We ran MACE-MPA-0 (machine-learned potential) on NbVO5 (Cm) and found that its average volume per atom is 13.7 A^3/atom.